Crystal, Case, Theory, Result
gaseous Al(SiH3)3, -, PBE0-D3(BJ), dipole moment 0.07 D; highest occupied molecular orbital (HOMO) energy -7.30 eV; theoretical energy difference between the LUMO and the HOMO 4.68 eV; E_ZPVE 190.6 kJ/mol; S° at T = 298 K 437 J/(mol K); harmonic ν̃ of the most intense IR band 837 1/cm
magnesium–technetium neutral-atom pair in isolation, "sign convention: + for a positive Tc end, state: lowest found", scalar-relativistic r2SCAN, dipole at 0.2 Å internuclear separation -1.48 D; dipole at 0.25 Å internuclear separation -2.55 D; dipole at 0.3 Å internuclear separation -2.33 D; dipole at 0.35 Å internuclear separation -1.72 D; dipole at 0.4 Å internuclear separation -1.21 D; dipole at 0.45 Å internuclear separation 0.77 D
gaseous AlCl3, -, PBE0-D3(BJ), "electric dipole moment 0.00 D; highest occupied molecular orbital energy -9.40 eV; theoretical ε_LUMO − ε_HOMO 7.90 eV; zero-point energy, E_ZPE 12.7 kJ/mol; standard-state entropy at 298 K 313 J/(mol K)"
gaseous HfOI, name: iodooxohafnium, ωB97M-V without VV10//ωB97X-D3(BJ), dipole moment 4.16 D